Computed values

amorphous Ru₄₅Si₃₀O₂₅ (a-Ru₄₅Si₃₀O₂₅) (melt-quenched) was studied in PBEsol (remark: its elements have begun to separate, so it may depend on the cell's size; a learned potential made the glass), where its typical O–O NN distance equals 2.56 angstrom, its representative nearest-Si distance for O atoms equals 1.63 angstrom, its representative nearest-Ru distance for O atoms equals 3.23 angstrom, its typical Si–Si NN distance equals 2.93 angstrom, its representative nearest-Ru distance for Si atoms equals 2.36 angstrom and its typical Ru–Ru NN distance equals 2.54 angstrom.